First-principles data

Compound	Space group	Theory	Electronic DOS at the Fermi energy [per eV per atom]
MgRh2Sb	P4/mmm	r2SCAN meta-GGA	0.30
Ca6MgAg2	Immm	r2SCAN meta-GGA	0.89
Na3Fe2Cl8	C2/m	r²SCAN+U+rVV10	0.59
PtAgO₃	R-3, #148	r2SCAN meta-GGA	0.51
BiIn₈Ca₂	P4/mmm, #123	r2SCAN meta-GGA	0.49
Sr3Pd2Al3	Pnma	r2SCAN meta-GGA	0.67
Mo₂InAgO₈	C2, #5	r2SCAN meta-GGA	0.12
Y2Rh2Cu	Immm	r2SCAN meta-GGA	0.52
ordered BaMg₂In₁.₅Al₀.₅	P-4m2, #115	r2SCAN meta-GGA	0.54
Ti3Ni3Pt2	Pmmm	r2SCAN meta-GGA	0.61
Hf6O	R-3	r2SCAN meta-GGA	0.26
Sr2AgAu6Al	C2/m	r2SCAN meta-GGA	0.32
CaCoSi	P4/nmm	r²SCAN+rVV10	0.48
AlZn₂Ag₆	C2/c, #15	r2SCAN meta-GGA	0.25
La2Ir3Ge	R-3m	r2SCAN meta-GGA	0.58
Cu3Ag4	I4mm	r2SCAN meta-GGA	0.27
SnAg₆	R-3m, #166	r2SCAN meta-GGA	0.25
Bi₃Ti₇	C2/m, #12	r2SCAN meta-GGA	0.71
PtAc₂LiO₆	P2₁/c, #14	r2SCAN meta-GGA	0.52
Sn₂ScY₂	P4/mbm, #127	r2SCAN meta-GGA	0.75
GaIrMn	P-62m, #189	r2SCAN meta-GGA	0.40
VHfB₂	Amm2, #38	r2SCAN meta-GGA	0.36
Nb5N6	P63/mcm	r2SCAN meta-GGA	0.41
Pd₆VMg	P4/mmm, #123	r2SCAN meta-GGA	0.65